{"formula": "TiAg2Al9", "sg": "P4/mmm", "xc": "SevenNet-l3i5 (machine-learned potential)", "E_form [eV/atom]": -0.1}
{"formula": "ordered LaIn0.75Ga0.25O3", "sg": "P-1", "xc": "DFT (PBEsol)", "E_form [eV/atom]": -2.7}
{"formula": "Zr2AuAg", "sg": "P4/mmm", "xc": "HSE06 hybrid DFT", "remark": "doubtful: it includes the strain energy of another functional's geometry", "E_form [eV/atom]": -0.2}
{"formula": "Mg4PdZn2", "sg": "R-3m", "xc": "PET-OMat-S (machine-learned potential)", "E_form [eV/atom]": -0.3}
{"formula": "Be8SeO7", "sg": "P3m1", "xc": "DFT (PBEsol)", "E_form [eV/atom]": -2.4}
{"formula": "Mn2Au4Pd3", "sg": "C2/m", "xc": "DFT (PBEsol)", "remark": "not the ground state", "E_form [eV/atom]": -0.1}
{"formula": "K2Rh2SeS3", "sg": "Cm", "xc": "PET-OMat-S (machine-learned potential)", "E_form [eV/atom]": -0.7}
{"formula": "ordered Hf0.75Zr0.25Si2", "sg": "Cm", "xc": "DFT (PBEsol)", "E_form [eV/atom]": -0.7}
{"formula": "TiSnSe4", "sg": "P2/c", "xc": "DFT-LDA", "E_form [eV/atom]": -0.7}
{"formula": "Ru11Rh3", "sg": "P3m1", "xc": "TPSS", "remark": "doubtful: it includes the strain energy of another functional's geometry", "E_form [eV/atom]": 0.0}
{"formula": "ordered TlBr0.8I0.2", "sg": "C2/m", "xc": "AM05", "E_form [eV/atom]": -0.9}
{"formula": "TaMo4Se10", "sg": "P1", "case": "two-dimensional crystal, 1 layer thick", "xc": "PET-OMat-S (machine-learned potential)", "remark": "doubtful: it includes the strain energy of another functional's geometry", "E_form [eV/atom]": -0.7}